Calculated properties

detailed balance with unit sticking on optB88-vdW//rev-vdW-DF2 run on AlCl adsorbed on Rh(111) (remark: the same calculation in rev-vdW-DF2 missed its lab check on binding energies) finished: desorption rate constant at 200 °C, log10(k/s⁻¹) = -18.5, desorption rate constant at 300 °C, log10(k/s⁻¹) = -12.6, desorption rate constant at 400 °C, log10(k/s⁻¹) = -8.4